| Crystal | Space group | Theory | Calculated VBM–CBM gap [eV] |
|---|---|---|---|
| MoTi2Zn | P4/mmm, #123 | WC | 0.00 |